- hafnium zirconate (space group #7), tungsten substituting for hafnium next to aluminum substituting for zirconium (W$_{Hf}$–Al$_{Zr}$), polar orthorhombic phase, Hf and Zr in alternate (001) planes, charge +2, spin 1/2, about C1 symmetry, nucleus: W with 7 O at 1.83 to 2.20 Å, part of the defect, 3.27 Å from the atom with the most spin: PBEsol on HSE06 geometries (remark: transition-metal guests' couplings missed their lab check; the isotropic part lacks core polarization) axial part b of the tungsten-183 hyperfine interaction (A∥ = a$_{iso}$ + 2b) 0.27 MHz
- monoclinic hafnium dioxide (space group #14), tungsten substituting for hafnium next to silicon substituting for hafnium (W$_{Hf}$–Si$_{Hf}$), charge +1, spin 1/2, about C1 symmetry, nucleus: W with 7 O at 1.91 to 2.22 Å, part of the defect and with the most spin: HSE (remark: transition-metal guests' couplings missed their lab check; the orbital term is left out, and may be large; the isotropic part lacks core polarization; in a test radical the isotropic part was over 25% off the all-electron value) axial part b of the tungsten-183 hyperfine interaction (A∥ = a$_{iso}$ + 2b) -35.1 MHz